grain-boundary O in fcc Cu (Σ13 symmetric tilt, plane (320), axis [001]), interstitial impurity, 4.34 impurity atoms per nm² by r²SCAN + Landauer transport (remark: this method missed its lab check on pure metals' clean boundaries; the solute changed the boundary's structure; may not be converged) -> ΔγGB (specific resistance change from the clean GB) 0.622 fΩ m², specific resistance 0.740 fΩ m², R̄ 46.3 %, G/A (Landauer) 0.6259 ×10¹⁵ S/m²
bcc Mo Σ3 (112)[1-10] coherent twin boundary with Ru at the boundary, taking the place of molybdenum atoms, 2.74 solute atoms per square nanometre by LAK + Landauer transport (remark: the same calculation in r2SCAN missed its lab check on pure metals' clean boundaries; may not be converged) -> ΔγGB (specific resistance change from the clean GB) 0.023 fΩ m², specific resistance 0.699 fΩ m², R̄ 44.6 %, G/A (Landauer) 0.6384 ×10¹⁵ S/m²